First-principles data

Crystal & Symmetry & Case & Theory & Remark & Result \\
\hline
CH$_3$CH(CH$_3$)OH* decomposition to CH$_3$CH(CH$_3$)O* + H* over Mo(110) in the presence of coadsorbed ethylcyclopentadienyl (EtCp) at 2.3 nm⁻² & - & surface cell area 1.75 nm² & optB88-vdW//rev-vdW-DF2 & the same calculation in rev-vdW-DF2 missed its lab check on clean surfaces' barriers; any barrier to entering the layer is left out & transition-state energy relative to the gas-phase reactant -0.44 eV \\
MnCl2(10-14) & - & top Mn atom (originally bonded to 5 Cl) carrying 1 Br (the surface has 1 Cl fewer), 1.58 nm² cell & r2SCAN+rVV10 & - & QTAIM charge of the Mn atom 1.39 e; outward atomic displacement of Mn 0.02 Å; shortest Mn–surface bond length 2.40 Å; remaining back-bond count of the Mn atom to the surface 4 \\
In$_{0.5}$Ga$_{0.5}$As(110) at zero adsorbate coverage & - & etch step (*As)2(*AsBr)InBr → the surface without it + InBr(g) (InBr leaving; once the site has reacted with 1 Br2), 1.46 nm² surface cell & r2SCAN+rVV10 & the alloy is an ordered stand-in & zero-point vibrational energy correction to the reaction energy, final state the separated products -0.05 eV \\
α-cristobalite SiO$_2$(101) surface with 4.9 single silanol groups per nm² & - & band of the Si-O stretch of OH bonded to Si (2 modes per cell) at the reacting site after the step O-HfBr3* + NH3 → O-HfBr2(NH2)* + HBr (earlier: HfBr4 binds at O-H and loses Br as HBr), cell area 1.6 nm² & PBEsol & not checked against measurements; another conformer than in r2SCAN+rVV10; the product may have lower forms & per-cell infrared absorption intensity for light polarized normal to the surface 32 km/mol \\
gas-phase adduct of Nb(OH)₃F₂ with H₂O preceding protonolysis to Nb(OH)₄F and HF & - & singlet & ωB97M-V//ωB97X-D3(BJ) & not checked against measurements & enthalpy at 298 K with respect to the infinitely separated reactants -52.1 kJ/mol \\
C & Fd-3m & O on C's site next to S on C's site, in its lowest form at each charge & DD-r2SCAN & - & minimum principal component of the elastic dipole tensor, charge state +2, Fermi level at the valence band maximum (positive for expansion) 20.1 eV; intermediate principal value of the force dipole tensor (elastic dipole, positive for dilation of the crystal) in the +2 charge state, E$_F$ at the valence band top 20.1 eV; P$_1$ in the +2 charge state for E$_F$ = E$_v$ (elastic dipole principal values ordered P$_1$ ≥ P$_2$ ≥ P$_3$, positive for dilatation of the crystal) 49.5 eV \\
OsAl & Pm-3m & Ca migration by the vacancy mechanism, on Al's site, paired with a vacancy of Al & PBEsol on r2SCAN geometries & not checked against measurements; in the lowest pair an atom of Os has filled the Al vacancy and left its own site empty & solute–vacancy binding enthalpy at 0 K (positive when the pair is bound) 0.77 eV \\
GaP (gallium phosphide) & - & Sb$_\text{Ga}$, μ$_{tot}$(q = +2) = 0 μB, μ$_{tot}$(q = +1) = 1 μB & r2SCAN & such values missed their lab check & spectral width of the emission at T = 0 K (e⁻ capture, initial q = +2) 0.19 eV; FWHM at 0 K of the luminescence from hole capture by a centre of charge +1 0.19 eV \\
c-boron nitride & - & Cl$_\text{i}$, q = +1, defect density 1×10²⁰ cm⁻³, RTA at 300 K, without phonon-carrier scattering & PBEsol (partly with r2SCAN force constants) + T-matrix and Boltzmann transport & the same calculation in r2SCAN missed its lab check on dopants that give free carriers; the defect's scattering is probably a little low; may not be converged in the phonon mesh; from a small supercell, whose images affect the defect strongly; rough, as an atom is too loosely held to be harmonic; rough, as its distortion may be an artifact of one k-point & frequency up to which the spectral thermal conductivity integrates to 50% of κ$_{lat}$ 11 THz; phonon mean free path at 50% cumulative thermal conductivity 79 nm \\
bare (0001)-oriented β-Si$_3$N$_4$ surface & - & C atom (bonded to H and 2 O, and to N of the surface) of intact adsorbed HCOOH, 0.67 nm⁻² coverage & r2SCAN+rVV10 & the surface is metastable, as it has a lower form; at best metastable, as a reacted form is lower & d(C–H) 1.09 Å; d$_{min}$(C–O) 1.37 Å; C-O bond length (max) 1.38 Å; carbon–nitrogen bond distance to the surface 1.52 Å; z − z(top heavy atom of the adsorbate-free surface) 1.1 Å \\
SiClOCH$_3$ adsorbate on the Si-terminated (021) surface of ZrSi$_2$ (axis setting c < a < b) & - & - & rev-vdW-DF2 & - & q$_{Bader}$(ads) -0.14 e; ΔΦ (after minus before adsorption) at one adsorbate per 0.92 nm² -0.24 eV; top harmonic vibrational frequency of the adsorbed species 3021 cm⁻¹ \\
amorphous In-Ga oxide (In:Ga = 1:5) & - & O atom (bonded to 2 Ga; to 3 Ga without the defect; 1.63 Å from the defect) at an O vacancy (charge +2; the missing O was bonded to 3 Ga; nearest metals Ga at 1.8 Å, Ga at 2.0 Å, Ga at 2.3 Å, Ga at 2.5 Å and Ga at 3.2 Å) & LAK on r2SCAN geometries & such values missed their lab check; a learned potential made the glass; includes a lasting rearrangement of the glass & electric quadrupole coupling constant C_Q of the O-17 nucleus -4.90 MHz \\
gas-phase ion-pair formation e⁻ + GaMe2(hmds) → GaMe(hmds)⁺ + CH3⁻ + e⁻ & - & hmds: bis(trimethylsilyl)amido & ωB97M-V//ωB97X-D3(BJ) & not checked against measurements & reaction threshold energy from thermochemistry at 0 K 8.63 eV \\
SiHCl$_3$* → SiHCl$_2$* + Cl* on the Si-terminated NiSi$_2$(111) surface with 1.7 PF$_3$/nm² preadsorbed & - & surface cell area 1.15 nm² & rev-vdW-DF2 & this method missed its lab check on clean surfaces' barriers; DFT didn't follow the whole path & E$_a$ from the adsorbed reactant 0.46 eV; transition-state energy relative to the gas-phase reactant 0.02 eV \\
amorphous InGaZnO$_4$ surface with 6.9 OH groups per square nanometer & - & reaction O-H* + SiMe3(NHSiMe3) → O-SiMe3* + SiMe3(NH2) (first ligand exchange), 1.16 nm² supercell & r2SCAN+rVV10 & one patch of a glass that a learned potential made & highest occupied level of the slab relative to the vacuum level after the reaction and removal of any gaseous product -5.76 eV; energy of the slab's lowest unoccupied state relative to the vacuum level after reaction and removal of any gas-phase product -3.91 eV; difference in surface-normal dipole per cell, reacted surface without any gaseous product minus the step's starting surface (positive towards the vacuum) 0.06 e Å \\
HF adsorbed on Al/Ru-terminated RuAl(110) & - & - & RPBE//rev-vdW-DF2 & the same calculation in rev-vdW-DF2 missed its lab check & surface binding energy of the adsorbate, E$_b$ (negative if bound) -0.05 eV \\